| formula | system | method | remark | thermodynamic threshold (T = 0 K) [eV] |
|---|---|---|---|---|
| reaction SnCl(OH)(g) + e⁻ → SnCl⁺(g) + OH⁻(g) + e⁻ | - | B2GP-PLYP-D3(BJ)//ωB97X-D3(BJ) | not checked against measurements | 9.39 |
| gas-phase ion-pair formation e⁻ + Ti(CF3)(OMe)3 → Ti(CF3)(OMe)2⁺ (rearranged) + OCH3⁻ + e⁻ | - | ωB97M-V//ωB97X-D3(BJ) | not checked against measurements | 8.65 |
| gas-phase dissociative electron attachment e⁻ + InMe2(NHtBu) → InMe(NHtBu)⁻ + CH3 | - | B2GP-PLYP-D3(BJ)//ωB97X-D3(BJ) | not checked against measurements | 1.09 |
| the gas-phase dissociative electron attachment e⁻ + GaMe2(OSiH3) → GaMe(OSiH3)⁻ + CH3 | - | r2SCAN-D4//ωB97X-D3(BJ) | not checked against measurements | 1.30 |
| reaction Nb(SiH<sub>3</sub>)F<sub>4</sub>(g) + e⁻ → NbF<sub>4</sub>(g) + SiH<sub>3</sub>⁻(g) | - | PBE0-D3(BJ)//ωB97X-D3(BJ) | not checked against measurements | 0.41 |
| the gas-phase dissociative electron attachment e⁻ + FeCl(CO)4 → Fe(CO)4⁻ + Cl | - | PBE0-D3(BJ)//ωB97X-D3(BJ) | not checked against measurements | 0.89 |
| the gas-phase ion-pair formation e⁻ + C6H5F → Ph⁺ + F⁻ + e⁻ | parent molecule: fluorobenzene | CCSD(T)//ωB97X-D3(BJ) | not checked against measurements | 10.30 |
| gas-phase ion-pair formation e⁻ + Ir(Me-amd)(C2H4) → Ir(Me-amd)⁻ (rearranged) + C2H4⁺ + e⁻ | Me-amd: N,N'-dimethylacetamidinato | r2SCAN-D4//ωB97X-D3(BJ) | not checked against measurements; includes a large, rough spin-orbit shift | 12.03 |
| the gas-phase dissociative ionization e⁻ + WClBr2 → WBr2 + Cl⁺ + 2 e⁻ | - | r2SCAN-D4//ωB97X-D3(BJ) | not checked against measurements | 17.53 |
| dissociative attachment process e + WSCl<sub>2</sub> → S⁻ + WCl<sub>2</sub> in the gas phase | - | r2SCAN-D4//ωB97X-D3(BJ) | not checked against measurements; a ground state's spin is unsure | 3.61 |
| gas-phase dissociative electron attachment e⁻ + HfCl2(OtBu) → HfCl(OtBu)⁻ + Cl | - | PBE0-D3(BJ)//ωB97X-D3(BJ) | not checked against measurements | 4.47 |
| Cl⁻ + AsF<sub>2</sub>⁺ ion-pair channel of gas-phase AsF<sub>2</sub>Cl under electron impact | - | B2GP-PLYP-D3(BJ)//ωB97X-D3(BJ) | not checked against measurements | 8.95 |
| the gas-phase dissociative ionization e⁻ + SeMe(CF3) → Se(CF3)⁺ + CH3 + 2 e⁻ | - | r2SCAN-D4//ωB97X-D3(BJ) | not checked against measurements | 12.52 |
| WO(OH)⁺ + O + 2e⁻ channel in electron ionization of gaseous WO<sub>2</sub>(OH) | - | CCSD(T)//ωB97X-D3(BJ) | not checked against measurements | 15.30 |
| the gas-phase dissociative electron attachment e⁻ + SiPh(OMe) → Si(OMe) + Ph⁻ | - | B2GP-PLYP-D3(BJ)//ωB97X-D3(BJ) | not checked against measurements | 2.66 |
| Cl⁻ + WCl<sub>2</sub>(NH<sub>2</sub>)⁺ ion-pair channel of gas-phase WCl<sub>3</sub>(NH<sub>2</sub>) under electron impact | - | r2SCAN-D4//ωB97X-D3(BJ) | not checked against measurements; a ground state's spin is unsure | 7.83 |
| I⁻ + RuI(CO)<sub>2</sub>⁺ ion-pair channel of gas-phase RuI<sub>2</sub>(CO)<sub>2</sub> under electron impact | - | r2SCAN-D4//ωB97X-D3(BJ) | not checked against measurements | 7.63 |
| gas-phase dissociative ionization e⁻ + InCpMe2 → InCpMe + CH3⁺ + 2 e⁻ | - | ωB97M-V//ωB97X-D3(BJ) | not checked against measurements | 12.28 |
| the gas-phase dissociative ionization e⁻ + Hf(SiH3)4 → Hf(SiH3)3 + SiH3⁺ + 2 e⁻ | - | ωB97M-V//ωB97X-D3(BJ) | not checked against measurements | 10.58 |
| electron-attachment-induced fragmentation of vapor-phase SiH<sub>2</sub>(PH<sub>3</sub>) into SiH(PH<sub>3</sub>)⁻ and neutral H | - | PBE0-D3(BJ)//ωB97X-D3(BJ) | not checked against measurements | 2.40 |
| the gas-phase dissociative ionization e⁻ + MoO2S → MoO2⁺ + S + 2 e⁻ | - | B2GP-PLYP-D3(BJ)//ωB97X-D3(BJ) | not checked against measurements; spin-contaminated | 13.08 |
| electron-attachment-induced fragmentation of vapor-phase LaO(OH) into La(OH)⁻ and neutral O | - | PBE0-D3(BJ)//ωB97X-D3(BJ) | not checked against measurements | 6.58 |
| reaction RhH(OAc)<sub>2</sub>(g) + e⁻ → RhH(OAc)⁺(g) + OAc⁻(g) + e⁻ | - | B2GP-PLYP-D3(BJ)//ωB97X-D3(BJ) | not checked against measurements | 8.81 |
| the gas-phase dissociative electron attachment e⁻ + PH(tBu) → PH⁻ + tBu | - | ωB97M-V//ωB97X-D3(BJ) | not checked against measurements | 1.59 |
| the gas-phase dissociative ionization e⁻ + RhOCl → RhO + Cl⁺ + 2 e⁻ | - | r2SCAN-D4//ωB97X-D3(BJ) | not checked against measurements | 16.51 |
| process SiFCl(g) + e⁻ → SiCl(g) + F⁺(g) + 2e⁻ | - | r2SCAN-D4//ωB97X-D3(BJ) | not checked against measurements | 23.77 |
| the gas-phase dissociative electron attachment e⁻ + 4-NCC6H4NH2 → C6H6N⁻ (SMILES Nc1cc[c]cc1) + CN | parent molecule: 4-aminobenzonitrile | r2SCAN-D4//ωB97X-D3(BJ) | not checked against measurements | 5.02 |
| H⁻ + GeH<sub>2</sub>F⁺ ion-pair channel of gas-phase GeH<sub>3</sub>F under electron impact | - | r2SCAN-D4//ωB97X-D3(BJ) | not checked against measurements | 11.16 |
| the gas-phase dissociative electron attachment e⁻ + InEt2Cl → InEt2 + Cl⁻ | - | CCSD(T)//ωB97X-D3(BJ) | not checked against measurements | 0.82 |
| gas-phase dissociative ionization e⁻ + Ru(acac) → Ru + acac⁺ (rearranged) + 2 e⁻ | acac: acetylacetonato | PBE0-D3(BJ)//ωB97X-D3(BJ) | not checked against measurements; a ground state's spin is unsure; an atom's spin-orbit lowering may be too small | 11.58 |
| the gas-phase dissociative ionization e⁻ + SeH(OtBu) → SeH + OtBu⁺ (rearranged) + 2 e⁻ | - | CCSD(T)//ωB97X-D3(BJ) | not checked against measurements | 8.19 |
| gas-phase ion-pair formation e⁻ + Sb(SiMe3)2 → Sb(SiMe3)⁻ + SiMe3⁺ + e⁻ | - | CCSD(T)//ωB97X-D3(BJ) | not checked against measurements | 7.22 |